Computed values

Within HISS+SOC, VAlO4 [Cmcm] (using the ScVO4 cell parameters) is found to have a theoretical lowest direct band-gap energy E_dir of 5.065 eV. Within rigid-ion Morse (force field), ordered Mg0.5Zn0.5O [P3m1] (+3% [0001] uniaxial strain) is found to have a strain energy per atom of 2.761 meV per atom and a uniaxial stress (tension positive) of 2.762 GPa.